{"formula": "MgNi4O8", "sg": "Imm2", "xc": "r2SCAN+U", "density [g/cm3]": 4.88, "ΔE vs. competing phases [meV/atom]": 89}
{"formula": "BaZnIn", "sg": "C2/m, monoclinic", "xc": "r²SCAN", "K_0 [GPa]": 23}
{"formula": "SrSn3Te4 (01-18)", "sg": "R-3m, rhombohedral", "xc": "r2SCAN+rVV10", "ionisation energy [eV]": 4.27}
{"formula": "Li7VAs4", "sg": "P42/nmc", "xc": "r²SCAN", "magnetic moment per atom [Bohr magnetons per atom]": 0.00}
{"formula": "BeCdGe2P4", "sg": "I-42m", "xc": "r²SCAN", "magnetic moment per atom [Bohr magnetons per atom]": 0.00}
{"formula": "rubidium peroxide", "sg": "Immm, orthorhombic", "xc": "HSE", "calculated minimum direct band gap [eV]": 3.48, "calculated band gap including spin-orbit coupling [eV]": 3.40}
{"formula": "PuNiC2", "sg": "Amm2, orthorhombic", "xc": "r²SCAN", "magnetic moment per atom [Bohr magnetons per atom]": 0.00}
{"formula": "GeSi53", "sg": "F-43m, cubic", "xc": "HSE", "magnetic moment per atom [Bohr magnetons per atom]": 0.00}
{"formula": "Fe3Sn7 (1 1 1)", "sg": "Im-3m, cubic", "xc": "r²SCAN", "work function φ [eV]": 4.23}
{"formula": "NiSi64", "sg": "R-3m", "xc": "r²SCAN", "modulus of elasticity in shear [GPa]": 68, "elastic modulus [GPa]": 165}
{"formula": "GeSi7", "sg": "P-43m", "xc": "r²SCAN", "elongation of the equilibrium crystal shape": 1, "Wulff shape flatness": 1, "weighted surface energy γ̄ (Wulff shape) [J m⁻²]": 1.466, "nanoparticle formation energy (size 5 nm) [eV atom⁻¹]": 0.237, "sphericity of the Wulff shape": 0.96}
{"formula": "Zr2NiCu", "sg": "P21/m", "xc": "r²SCAN", "modulus of elasticity in shear [GPa]": 47, "elastic modulus [GPa]": 127}